BiSbTe5 [Cm], [010] axis strained uniaxially by -1% by rVV10 -> E(ε) − E(0) 0.440 meV atom⁻¹, σ (uniaxial, tension positive) -0.375 GPa
MgBa4Se5 [R-3m] by r2SCAN+D3(BJ) -> computed minimum direct band gap 2.635 eV
SnNi5 [Cmmm] by PBEsol -> N(E) within ~0.4 eV of EF 1.370 states/eV per atom, near-EF spin polarization -14.20 %, highest phonon frequency at q = 0 for the cell used in the calculation 289.8 1/cm, maximum atom-resolved spin moment 0.161 Bohr magnetons
zincite (zinc oxide) by HSE06 -> computed energy band gap 2.5 eV [experiment: band gap = 3.37 eV (wurtzite)]